formula, functional, remark, N–H bond length in the adsorbate [Å], longest molybdenum-oxygen bond length in the adsorbate [Å]
MoO2(NH)Cl(ads) on β-Mo2N(001) (Mo/N-term.), rev-vdW-DF2, the program warned about an electronic state, 1.02, 1.94